{"compound": "solid Ga(C3H9As)Br3 (C3H9As has SMILES C[As](C)C)", "system": "crystalline molecular solid, P21/m symmetry, primitive-cell Z = 2", "method": "rev-vdW-DF2", "average Ga-Br bond distance [Å]": 2.355, "average Ga-As bond distance [Å]": 2.470, "shortest Br···H contact between neighbouring molecules [Å]": 2.76, "shortest Br···C contact between neighbouring molecules [Å]": 3.78, "shortest nonbonded H...H distance between molecules [Å]": 2.74, "shortest Br···Ga contact between neighbouring molecules [Å]": 4.30}
{"compound": "solid Ga2Br6", "system": "molecular crystal, space group P21/c, 2 formula units per primitive cell", "method": "rev-vdW-DF2", "average Ga-Br bond distance [Å]": 2.390, "shortest nonbonded Br...Br distance between molecules [Å]": 3.79, "shortest Br···Ga contact between neighbouring molecules [Å]": 4.39}